monoclinic Ga2Al2Te5Se (#8) by LDA => ΔE_mix vs. Cmc21 GaAlSe3 and Cmc21 GaAlTe3 10.38 meV/atom, hole effective mass (harmonic mean over directions) 0.731 mₑ